DFT results

rev-vdW-DF2 predicts that solid Pd(C8H8F6NO2)2 (C8H8F6NO2 has SMILES COCCN=C(C=C([O-])C(F)(F)F)C(F)(F)F) (crystalline molecular solid, P$\bar{1}$, 2 formula units per primitive unit cell, crystallographic disorder removed in the model) (remark: this method missed its lab check on differences between like compounds; melting and decomposition are ignored; this method overstates metal-organics' vapor pressures, on average over tenfold; this functional's sublimation energies depend on the pseudopotentials) has a decadic logarithm of the saturation pressure p$_{sat}$ in Pa at 25 °C of -4.6, a decadic logarithm of the saturation pressure p$_{sat}$ in Pa at 100 °C of 0.1, a decadic logarithm of the saturation pressure p$_{sat}$ in Pa at 150 °C of 2.3, a decadic logarithm of the saturation pressure p$_{sat}$ in Pa at 200 °C of 4.0 and a sublimation temperature at 1 Torr vapor pressure of 418 K.